Computed values

* Ga5Al2Sb7 (space group Imm2), Li_i^× center, 28-site supercell, all Δμ = 0 relative to the elemental phases: PET-OMat-S (machine-learned potential) E_form -0.34 eV
* InGaN2 (space group Cm), Ga_i^× center, 36-site supercell, all Δμ = 0 relative to the elemental phases: DFT-LDA (remark: doubtful: it includes the strain energy of another functional's geometry) E_form 5.22 eV
* MoSi3C4 (space group Cm), C_Si^× center (site 5 of 6), 32-site supercell, all Δμ = 0 relative to the elemental phases: DFT-LDA (remark: doubtful: it includes the strain energy of another functional's geometry) E_form 4.77 eV
* Ba2CuScO4 (space group P4/mmm), v_Cu^× center, 32-site supercell, all Δμ = 0 relative to the elemental phases: DFT (PBEsol) E_form 2.02 eV
* TiMoS4 (space group P-6m2), Ti_i^× center, 24-site supercell, all Δμ = 0 relative to the elemental phases: optB88-vdW (remark: doubtful: it includes the strain energy of another functional's geometry) E_form -1.96 eV
* TiMoAl4 (space group Amm2), v_Ti^× center, -1% biaxial strain in the (010) plane of the ordered structure, 36-atom supercell, referenced to the pure elements: PET-OMat-S (machine-learned potential) (remark: doubtful: the cell isn't fully relaxed) E_form 1.50 eV
* BaAl4 (space group I4/mmm), v_Al^× center (5-fold site), +1.5% biaxial (001) strain, 25-atom supercell, Al-rich conditions: revPBE+D3(BJ) (remark: doubtful: it includes the strain energy of another functional's geometry) E_form 1.38 eV
* CuPt-ordered InAlP2, Li_i^× center, 28-site supercell, all Δμ = 0 relative to the elemental phases: SevenNet-0 (machine-learned potential) E_form -0.69 eV
* BaC2N2S2 (space group C2/c), v_C^× center, 28-site supercell, all Δμ = 0 relative to the elemental phases: DFT-LDA (remark: doubtful: it includes the strain energy of another functional's geometry) E_form 1.60 eV
* W3Mo2Si10 (space group C2/m), neutral Mo vacancy, 30-atom cell, from the pure elements: DFT (PBEsol) E_form 3.75 eV
* Cu2InGaO4 (space group C2/m), v_In^× center, 32-site supercell, all Δμ = 0 relative to the elemental phases: r2SCAN meta-GGA (remark: doubtful) E_form 5.05 eV
* 2H-MoTe2 (space group P63/mmc), v_Mo^× center, 24-atom supercell, Te-rich conditions: DFT (PBE) (remark: doubtful: it includes the strain energy of another functional's geometry) E_form 2.20 eV